Computed values

Within DFT (r2SCAN), monoclinic Ca3UHf2N6 (space group C2/m, No. 12) is found to have a magnetic moment of 0.09 Bohr magnetons per atom.

Within DFT (r2SCAN), tetragonal Ac3V2N6 (space group I4/mmm, No. 139) is found to have an ω_p of 2.52 eV, a √⟨v_F²⟩ of 3.90 ×10⁵ m/s, a ρ_0λ product of 35.3 ×10⁻¹⁶ Ω m², a minimum plasma frequency of 0.45 eV, a maximum plasma frequency of 3.06 eV and a resistivity × MFP along the best axis of 24.1 ×10⁻¹⁶ Ω m².

Within DFT (r2SCAN), trigonal CdSnTeO6 (space group P321, No. 150) is found to have an atomic volume of 12.6 Å^3/atom.

Within r2SCAN shifted to the HSE06 gap, tetragonal KBaPaO4 (space group I4mm, No. 107) is found to have a refractive index perpendicular to the c axis at 589 nm of 1.84 and a n_c(589 nm) of 1.91.

Within DFT (r2SCAN), orthorhombic Y3Co2Ge7 (space group Cmmm, No. 65) is found to have a reflectivity (450 nm) of 53 %, a reflectivity (550 nm) of 56 %, a reflectivity (633 nm) of 54 % and a reflectivity (650 nm) of 54 %.

Within r2SCAN+U+rVV10, trigonal MnSnGeCl6 (space group P-31c, No. 163) is found to have a modulus of the Mn atomic spin moment with SO coupling of 4.49 Bohr magnetons.

trigonal RbTlB2Cl8 (space group P-3, No. 147) was studied in r2SCAN+rVV10 shifted to the HSE06 gap, where its direct absorption edge (α = 1 μm⁻¹) equals 6.45 eV, its calculated excess of the optical onset over the energy gap equals 0.21 eV, its direct absorption edge (α = 10 μm⁻¹) equals 6.53 eV, its direct optical absorption coefficient α at λ = 589 nm equals 0.00 per μm and its maximum theoretical PV efficiency for a 0.5-micrometer-thick absorber (direct absorption only) equals 0.0 %.

monoclinic LiFeP2O7 (space group P2_1, No. 4) was studied in r2SCAN+U, where its electron effective mass m_e* at 2° from a equals 18 m₀.

tetragonal CeZrGe2O8 (space group I-4m2, No. 119) was studied in DFT (r2SCAN), where its ab-plane hole mass equals 1.2 m₀ and its m*_h,∥c equals 15 m₀.

Within r2SCAN+rVV10, rhombohedral Pt3Se4 (space group R-3m, No. 166) is found to have a platinum 5d occupation number per atom of 8.6, a Pt 5d-band center vs. E_F (occupied states) of -3.70 eV, a selenium 4p occupation number per atom of 4.2 and a Se 4p-band center vs. E_F (occupied states) of -3.91 eV.

orthorhombic LiCuZrSeS2 (space group Cmcm, No. 63) was studied in DFT (r2SCAN), where its hole effective mass along the a axis equals 0.21 m₀, its m*_h,∥c equals 0.73 m₀ and its hole eff. mass (b direction) equals 7.2 m₀.

monoclinic Y2GeRuO8 (space group C2, No. 5) was studied in DFT (r2SCAN) (remark: elastically unstable), where its density equals 5.62 g/cc.

Within DFT (r2SCAN), tetragonal Sr3CoON2 (space group P4/mmm, No. 123) is found to have an electron band mass of 5.80 m₀.

Within r2SCAN+rVV10, triclinic C18H14O2S2 (space group P-1, No. 2) is found to have a mean Bader charge on carbon atoms of 0.05 e, a mean Bader charge on hydrogen atoms of 0.07 e, a mean Bader charge on oxygen atoms of -1.19 e and a mean Bader charge on sulfur atoms of 0.22 e.

Ca2MgTcO6 (space group P21/c) was studied in DFT (r2SCAN), where its calculated energy band gap equals 0.00 eV.

Y3AlVS7 (space group P63) was studied in DFT (r2SCAN), where its atomic volume equals 20.6 Å^3/atom.

Within r2SCAN+rVV10, monoclinic Na2Ag3Br8 (space group C2/m, No. 12) is found to have a μ_0M_s of 0.032 T and a Fermi-level spin polarization of 27 %.

Within DFT (r2SCAN), CrIr3 (space group Pmmn) is found to have a calculated energy band gap of 0.00 eV.

hexagonal Zr3ZnC2 (space group P6_3/mmc, No. 194) was studied in DFT (r2SCAN), where its formation energy equals -0.75 eV per atom.

Ag3Zn (space group P4/mmm) was studied in DFT (r2SCAN), where its reflectivity (450 nm) equals 71 %, its reflectivity (550 nm) equals 93 %, its reflectivity (633 nm) equals 94 % and its reflectivity (650 nm) equals 94 %.

cubic Y6ScS8 (space group Fm-3m, No. 225) was studied in DFT (r2SCAN), where its position of the reflectivity dip equals 450 nm and its dip reflectivity R_dip equals 4 %.

Within DFT (r2SCAN), BaAu4In6 (space group P-6m2) is found to have a real relative permittivity (n² − k²) at 633 nm of -18 and an imaginary part of the dielectric constant at a wavelength of 633 nm of 21.

orthorhombic AgSe3I (space group Pmna, No. 53) was studied in r2SCAN+rVV10, where its m*_h,∥c equals 1.1 m₀, its hole eff. mass (b direction) equals 1.2 m₀ and its hole effective mass along the a axis equals 5.4 m₀.

Within DFT (r2SCAN), triclinic Yb4(AsO2)2(AsO3)(AsO4) (space group P1, No. 1) is found to have a calculated E_gap with SO coupling of 0.00 eV.

monoclinic BaCaB2O5 (space group P2_1/c, No. 14) was studied in DFT (r2SCAN), where its B–O nearest-neighbor distance equals 1.35 angstrom, its Ca–O nearest-neighbor distance equals 2.32 angstrom and its Ba–O nearest-neighbor distance equals 2.62 angstrom.

orthorhombic BaMgPdGa2 (space group Imm2, No. 44) was studied in DFT (r2SCAN), where its B_0 equals 56 GPa.

Within DFT (r2SCAN), YFeBN (space group P4/nmm) is found to have an electric field gradient V_zz at Y of -2.48 ×10²¹ V/m², a η_Q(Y) of 0.00, an electric field gradient V_zz at Fe of -1.03 ×10²¹ V/m², a η_Q(Fe) of 0.00, an electric field gradient V_zz at B of -1.36 ×10²¹ V/m² and a η_Q(B) of 0.00.

Within DFT (r2SCAN), the 193Ir Mössbauer spectrum of AgCu2IrCl8 (space group P-1) is found to have an isomer shift (IS) at the Ir site relative to Ir metal of -1.47 mm/s.

rhombohedral Cs4La3PaSe8 (space group R-3m, No. 166) was studied in r2SCAN+rVV10, where its formation energy equals -1.95 eV per atom.

ScNiPdZn (space group F-43m) was studied in DFT (r2SCAN), where its Ni–Zn nearest-neighbor distance equals 2.67 angstrom, its Sc–Ni nearest-neighbor distance equals 2.67 angstrom and its Sc–Pd nearest-neighbor distance equals 2.67 angstrom.

monoclinic BaAu2Zn3 (space group C2/m, No. 12) was studied in DFT (r2SCAN), where its elastic stiffness constant C11 equals 89.0 GPa, its elastic stiffness constant C12 equals 49.3 GPa, its elastic stiffness constant C13 equals 56.6 GPa, its elastic stiffness constant C22 equals 103 GPa, its elastic stiffness constant C23 equals 35.9 GPa and its elastic stiffness constant C33 equals 76.7 GPa.

Within DFT (r2SCAN), orthorhombic SrPtS3 (space group Pnma, No. 62) is found to have an electron band mass of 0.99 m₀.